Simulation summary

first transition state in the aqueous cleavage of the Si-Si bond of SiH2(OH)-Si(OH)3 (a cluster model of silicon) by HF, 3 further explicit waters, etchant at 1 mol/L, associative path; at this point: Si-F forms and 2 H transfers; B3LYP-D4/C-PCM; distance between the central Si and the leaving Si 2.350 Å; imaginary frequency magnitude 98 cm⁻¹; forming Si–F bond distance 2.569 Å; forming bond–leaving group bond angle 85 deg
H-doped InGaZnO4 (R3m, 1.56% of O sites, 7.7×10²⁰ cm⁻³), crystal with Ga and Zn in separate layers, periodic array of neutral dopants, site beside 1 Ga and 3 Zn, at the undoped r2SCAN lattice, site symmetry 3m; r2SCAN (remark: not checked against measurements); ⟨d_NN⟩ around H 2.099 Å; shortest distance from H to an atom in its first coordination shell 1.903 Å; largest first-shell H–neighbor separation 2.686 Å; displacement of the H atom from its ideal lattice site 0.39 Å; avg. NN bond length of the replaced host atom (undoped) 1.988 Å
hcp Ru (10-11)[1-210] symmetrical tilt grain boundary containing Si, 1.52 solute atoms per nm²; r2SCAN (remark: this method missed its lab check); segregation energy at the most stable site, relative to the most stable site in bulk Ru (negative = bound) -0.84 eV
gas-phase ion-pair dissociation e⁻ + RhCl(CO)2 → Rh(CO)2⁺ + Cl⁻ + e⁻; CCSD(T)//ωB97X-D3(BJ) (remark: not checked against measurements; a ground state's spin is unsure); minimum energy thermochemically required for the reaction at 0 K 8.00 eV
second transition state in the aqueous cleavage of the Si-C bond of Si(OH)3-CH=CH2 (a cluster model of a low-k film, as made or after a plasma) by HF2⁻, 3 further explicit waters, etchant at 1 mol/L, associative path; at this point: Si-C breaks and H transfer; B3LYP-D4/C-PCM; internuclear distance of the scissile Si–C bond to the leaving group 2.216 Å; imaginary frequency magnitude 912 cm⁻¹
amorphous Al2O3 with 7.2 OH per nm², reaction OH* + APTES → C9H22NO3Si* + H2O (APTES = (3-aminopropyl)triethoxysilane), 1.11 nm² cell; r2SCAN+rVV10 (remark: this method missed its lab check on barriers; a lower path may exist; crowded by its periodic images; one patch of a glass that a learned potential made; the slab has a lower form); energy barrier with respect to the adsorbed state 1.65 eV; ΔE‡ relative to the separated reactants -0.66 eV
aluminium (Fm-3m, cubic), (111) cleavage through a layer of substitutional V on Al sites, 3.63 V per nm² or 1 per 4 primitive cells of the plane, neutral cell, cut between atomic planes 2.30 Å apart, with V in the crystal before cleaving; r2SCAN; QTAIM atomic charge q(V) 0.34 e; minimum V-Al distance 2.782 Å; magnetic moment on the V atom 1.54 μ_B; out-of-plane expansion at the sheet -0.06 Å
gas-phase dissociation Ge(O)Me2⁻ → Ge(O)Me⁻ + CH3; ωB97M-V//ωB97X-D3(BJ) (remark: not checked against measurements); dissociation energy (T = 0 K) 1.43 eV
aqueous reaction between the OH⁻ anion and Si(OH)3-F that breaks the Si–F bond, 3 further explicit waters, etchant at 1 mol/L, associative path; r2SCAN-D4/SMD//B3LYP-D4 (remark: this method missed its lab check); Gibbs free energy of activation ΔG‡ at 25 °C for the greatest climb from the reactants or any previously reached minimum 44.8 kJ/mol; log10(k_Eyring/s⁻¹) per bond at 25 °C with 1 mol/L etchant 5.0
fluorine adatom on free-standing single-layer 1T-HfSe2; rev-vdW-DF2; preferred charge state when the Fermi level lies at the middle of the band gap -1 e
Al2Lu (Fd-3m, cubic), interstitial aluminum; RPBE (remark: not checked against measurements); effective E_f of the defect in stoichiometric material at 300 °C 3.75 eV
Sc-doped layered hexagonal GaN (41.7% of cation sites, layers held flat), clamped to the wurtzite phase's (0001) plane at +1% biaxial strain, one quasi-random Ga28Sc20N48 cell; PBEsol (remark: not checked against measurements); energy referenced to the wurtzite film 187.4 meV per formula unit
decomposition of adsorbed Al(CH2CHCH2)(C2H5)2 to adsorbed Al(CH2CHCH2)(C2H5) and adsorbed C2H5 on Al/Co-terminated CoAl(110); harmonic transition-state theory on r2SCAN+rVV10//rev-vdW-DF2 (remark: the same calculation in rev-vdW-DF2 missed its lab check on barriers; close to its periodic image, so may depend on the cell's size; the barrier may be far too high, as the path may not begin at the reactant's lowest pose; the path may not begin at the reactant's pose; the slab's lower magnetic state isn't used); log10 of the backward rate constant in site⁻¹ s⁻¹ at 300 °C and unit coverages 5.4; log10 of the reaction probability per incident gas molecule at 300 °C 0.0
Cu (111), bare, reaction HfCp(NMe2)3 → C11H22HfN3* + H* (by C-H scission; HfCp(NMe2)3 = (cyclopentadienyl)tris(dimethylamido)hafnium) at a full inhibitor layer of pyridine (bound by pyridine → C5H4N* + ½ H2; 4.7 per nm²), less one molecule per cell,, 1.48 nm² cell; r2SCAN+rVV10; Bader atomic charge of the C atom taking part in the reaction, at the transition state 0.48 e; Bader atomic charge of the H atom taking part in the reaction, at the transition state -0.25 e
S-adsorbed Ir(111) (θ = 15.7 S/nm², initially adsorbate-free surface), 0.76 nm² cell; r2SCAN+rVV10 (remark: a rebuilt layer, which a real surface needn't reach; from a provisional projection); ⟨ICOHP⟩ of S–Ir bonds for an added S atom bound to 4 Ir with at least one of them over 0.6 Å higher than itself -3.15 eV; avg. S-Ir ICOBI bond order (added S bonded to 4 Ir, ≥1 of them over 0.6 Å above it) 0.44
gas-phase ion-pair formation e⁻ + BHEt → BH⁻ + C2H5⁺ + e⁻; PBE0-D3(BJ)//ωB97X-D3(BJ) (remark: not checked against measurements); minimum energy thermochemically required for the reaction at 0 K 11.49 eV
W (110), bare, reaction [C4H3N]H* + MoCl5 → [C4H3N]MoCl4* + HCl at a full inhibitor layer of pyrrole (bound by pyrrole → C4H4N* + ½ H2; 4.7 per nm²), 1.48 nm² cell; r2SCAN+rVV10 (remark: not checked against measurements; the separated products may be too high); net reaction energy with reactants and products at infinite separation -0.82 eV
Si(100)-(2×1), with one F on each dimer atom, etch step F2(g) → F (on a further Si) + F (on the site's neighbour Si and a further Si), with the surface's Si-Si parted (the first reaction of F2 near the C-Si back bond of (*Si)2CF2; once the site has reacted with 1 F2; C in place of the reacting Si atom), 1.18 nm² cell; r2SCAN+rVV10; ΔZPE_ads (before reaction) 0.02 eV; ZPE(product) − ZPE(separated reactants) 0.06 eV
MoSi2-type PdTi2; RPBE + Boltzmann transport with electron-phonon scattering (remark: the same calculation in r2SCAN missed its lab check); a-axis phonon-limited resistivity at 295 K 15.2 μΩ cm; electron-phonon resistivity at 295 K along [001] 20.0 μΩ cm; phonon-limited ρ (295 K, from direction-averaged σ) 16.5 μΩ cm; carrier mean free path of the electrons at 295 K, as the ρλ product over the electron-phonon resistivity 6.95 nm
gas-phase dissociative electron attachment e⁻ + Zn(MeCp)2 → Zn(MeCp)⁻ (rearranged) + MeCp; PBE0-D3(BJ)//ωB97X-D3(BJ) (remark: not checked against measurements); minimum energy thermochemically required for the reaction at 0 K 0.66 eV
amorphous Si3N4 with NH2 and NH surface densities of 4.3 and 4.3 nm⁻², respectively, O atom (bonded to C, and to Si of the surface) of intact adsorbed butanal, coverage 0.86 per nm²; HSE06 ΔSCF on r2SCAN+rVV10 geometries (remark: not checked against measurements; one small patch, and a learned potential made the glass; the surface is metastable, as it has a lower form; at best metastable, as a reacted form is lower); core-level O 1s binding-energy shift (relative to O bonded to C in gaseous butanal) -3.11 eV
an O vacancy near the interface of amorphous HfO2 on amorphous InGaZnO4, 1.4 Å into the amorphous InGaZnO4 from interface 1, at a site bonded to 1 Ga + 2 Zn; HISS (remark: one site in one model; shallow levels aren't counted; includes a wider rearrangement of the stack; a lower structure may be missing); most stable charge state over the full E_F range of the a-InGaZnO4 bandgap 2 e
gas-phase DEA reaction CHBr + e⁻ → CH + Br⁻; PBE0-D3(BJ)//ωB97X-D3(BJ) (remark: not checked against measurements; a ground state's spin is unsure); minimum energy thermochemically required for the reaction at 0 K 0.18 eV
gas-phase dissociative electron attachment e⁻ + SiCl2(SMe) → SiCl(SMe) + Cl⁻; PBE0-D3(BJ)//ωB97X-D3(BJ) (remark: not checked against measurements); minimum energy thermochemically required for the reaction at 0 K -0.55 eV
osmium (P6_3/mmc, hexagonal), slip by 1/3[2-1-10] on the (0001) plane; r2SCAN; modulus of the Burgers vector for this slip 2.738 Å
gas-phase reaction Sb(iBu)Cl2 → SbCl2 + iBu; a collision-limit estimate on CCSD(T)//PBE0-D3(BJ) (remark: not checked against measurements); upper-bound log10 k(p→∞) at 200 °C, with k in s⁻¹ -7.2; upper-bound log10 k(p→∞) at 300 °C, with k in s⁻¹ -2.5; upper-bound log10 k(p→∞) at 400 °C, with k in s⁻¹ 0.9
HfO2 glass, reaction Hf-O + NH3 → Hf-NH2 + H-O of one molecule with one Hf-O bond, at one 1.92 Å bond picked for a low transition state and for a low product, with the attacked Hf bonded to 7 O, and the leaving O to 2 Hf at an angle of 113° to the bond; PBE0-D3(BJ) on r2SCAN+rVV10 geometries (remark: not checked against measurements; a learned potential made the glass; other bonds change too; the search is unsure in glasses with a metal); energy of the unreacted molecule adjacent to the bond vs. the isolated molecule and guest-free glass -0.72 eV
polar orthorhombic (Pca21) Hf0.5Zr0.5O2 with Gd on 3.12% of the cation sites and Ta on 3.12% of the cation sites, stress-free, one quasi-random Hf15Zr15GdTaO64 cell, uniform polarization reversal through the tetragonal structure; r2SCAN (remark: not checked against measurements); energy barrier to polarisation reversal, ΔE_b 56.0 meV per formula unit; energy of the switched state relative to the initial state, with the dopant sites unchanged -1.6 meV per formula unit; ferroelectric polarization P_s along c, half of the total reversal 2P_s 51.4 μC/cm²
amorphous InGaZnO4, O atom (bonded to 2 In, 1 Ga and 1 Zn; 3.25 Å from the defect) at an O vacancy holding one H (charge +1; as H on metal; the missing O was bonded to 1 Ga and 3 Zn; nearest metals Zn at 1.8 Å, Zn at 1.9 Å, Zn at 2.6 Å, Ga at 3.0 Å and In at 3.4 Å); HSE06 on r2SCAN geometries (remark: such values missed their lab check; a learned potential made the glass); ¹⁷O C_Q 2.27 MHz
single Mo adatom on clean TiC(100); r2SCAN+rVV10; shortest distance to an C atom at the most stable adsorption site 1.95 Å; adatom height at the lowest-energy site, relative to the outermost atom of the clean surface 1.61 Å; Bader charge at the most stable site 0.57 e; absolute value of the Hirshfeld-projected spin moment on the adatom, most stable site 0.00 μ_B
wurtzite indium mononitride (P6_3mc, hexagonal), gallium dopant on an indium site, neutral, 1e20 defects/cm³, averaged over directions; PBEsol (partly with r2SCAN force constants) + T-matrix and Boltzmann transport (remark: the same calculation in r2SCAN missed its lab check; the host's gap nearly or wholly closes in this functional); thermal conductivity (lattice part, 200 K) 112 W/(m K); thermal conductivity (lattice part, 400 K) 54.1 W/(m K); thermal conductivity (lattice part, 600 K) 35.6 W/(m K)
bulk YF3 (Pnma), etch reaction YF3(s) + 2 HCl(g) → YFCl2(g) + 2 HF(g); rev-vdW-DF2//r2SCAN+rVV10 (remark: only r2SCAN+rVV10 has a lab check's verdict); overall reaction energy per atom removed 4.29 eV